crystal, space group, functional, theoretical Eg^SOC [eV]
Y₈PdTe₄Se₃, "R-3m, no. 166", HSE06, 0.00